crystal & case & theory & remark & result \\
\hline
vitreous ZrSiO₄ & one Kr atom & transition-state theory on r2SCAN on r2SCAN+rVV10 geometries & not checked against measurements; a learned potential made the glass; uncertain by an order of magnitude or more; a real film may be far more permeable; in some cells what the saddle joins is unconfirmed & log10 of the permeability in mol/(m s Pa) (dilute gas, 25 °C, median over 5 cells) -75.2; log10 of the permeability in mol/(m s Pa) (dilute gas, 200 °C, median over 5 cells) -52.8; log10 of the permeability in mol/(m s Pa) (dilute gas, 400 °C, median over 5 cells) -41.4; log10 of the permeability in mol/(m s Pa) (dilute gas, 900 °C, median over 5 cells) -29.9 \\
borosilicate glass with a 4:15 molar ratio of boron to silicon (model composition Si₃₀B₈O₇₂) & one He atom & transition-state theory on PBE0-D3(BJ) on r2SCAN+rVV10 geometries & not checked against measurements; the glass is a bond-switching model; uncertain by an order of magnitude or more; a real film may be far more permeable & log10 of the permeability in mol/(m s Pa) (dilute gas, 25 °C, median over 5 cells) -16.7; log10 of the permeability in mol/(m s Pa) (dilute gas, 200 °C, median over 5 cells) -15.3; log10 of the permeability in mol/(m s Pa) (dilute gas, 400 °C, median over 5 cells) -14.6; log10 of the permeability in mol/(m s Pa) (dilute gas, 900 °C, median over 5 cells) -13.8 \\
vitreous Hf₂Si₂O₅N₂ & one N2 molecule, at the migration bottleneck of one glass model, centred 1.81 Å from the nearest atom before gas insertion, tightest contact 2.11 Å from guest N to host Hf & transition-state theory on r2SCAN+rVV10 & not checked against measurements; a learned potential made the glass; bonds of the glass change; for the intact gas, which may also react with the glass; uncertain by an order of magnitude or more; a real film may be far more permeable & log10 of the permeability in mol/(m s Pa) (that cell's, dilute gas, 25 °C) -83.0; log10 of the permeability in mol/(m s Pa) (that cell's, dilute gas, 200 °C) -58.1; log10 of the permeability in mol/(m s Pa) (that cell's, dilute gas, 400 °C) -45.4; log10 of the permeability in mol/(m s Pa) (that cell's, dilute gas, 900 °C) -32.6 \\
vitreous MgAl₂O₄ & one N2 molecule, at one cell's bottleneck, in a ring of 3 Al, 3 Mg and 6 O atoms, centred 1.55 Å from the nearest atom of the undisturbed glass, closest contact N to Mg 2.11 Å & transition-state theory on r2SCAN+rVV10 & not checked against measurements; a learned potential made the glass; bonds of the glass change; a lower path may be missing; uncertain by an order of magnitude or more; a real film may be far more permeable & log10 of the permeability in mol/(m s Pa) (that cell's, dilute gas, 25 °C) -79.7; log10 of the permeability in mol/(m s Pa) (that cell's, dilute gas, 200 °C) -56.0; log10 of the permeability in mol/(m s Pa) (that cell's, dilute gas, 400 °C) -43.9 \\
vitreous TiSi₂O₆ & one Cl2 molecule & transition-state theory on r2SCAN on r2SCAN+rVV10 geometries & not checked against measurements; a learned potential made the glass; for the intact gas, which may also react with the glass; uncertain by an order of magnitude or more; a real film may be far more permeable; in some cells counted from a lower form of the glass, or a lower path may be missing & log10 of the permeability in mol/(m s Pa) (dilute gas, 200 °C, median over 5 cells) -41.2; log10 of the permeability in mol/(m s Pa) (dilute gas, 400 °C, median over 5 cells) -33.8; log10 of the permeability in mol/(m s Pa) (dilute gas, 900 °C, median over 5 cells) -26.1 \\
vitreous La₂Si₂O₇ & one Kr atom, at the migration bottleneck of one glass model, centred 1.75 Å from the nearest atom before gas insertion, tightest contact 2.71 Å from guest Kr to host O & transition-state theory on r2SCAN+rVV10 & not checked against measurements; a learned potential made the glass; bonds of the glass change; what the saddle joins is unconfirmed; one of the path's saddles is unconfirmed, so the barrier may be too low; a lower path may be missing; uncertain by an order of magnitude or more; a real film may be far more permeable & log10 of the permeability in mol/(m s Pa) (that cell's, dilute gas, 25 °C) -71.2; log10 of the permeability in mol/(m s Pa) (that cell's, dilute gas, 200 °C) -50.2; log10 of the permeability in mol/(m s Pa) (that cell's, dilute gas, 400 °C) -39.6; log10 of the permeability in mol/(m s Pa) (that cell's, dilute gas, 900 °C) -28.9 \\